Ti4UCa3O12 in Pm, monoclinic by r2SCAN+U => sizes of spin moments (with spin-orbit coupling, U) 2.05 μB, sizes of spin moments (with spin-orbit coupling, Ti) 0.27 μB, net spin moment (with spin-orbit coupling) 3.89 μB per formula unit
Ga5Ni2Hf in I4/mmm, tetragonal by r2SCAN => colour CIELAB (L*) 79, colour CIELAB (a*) 1, colour CIELAB (b*) 4, colour CIELAB (C*) 4